{"compound": "O12 Rb4 Sb1 Ta3", "space_group": "Pm, #6", "method": "r2SCAN, of the electrons alone, at long wavelengths", "RI": 2.167, "optical birefringence": 0.013}
{"compound": "Cl6 Rb1 V1", "space_group": "R3̄, #148", "method": "r2SCAN+rVV10", "formation enthalpy [eV per atom]": -1.6}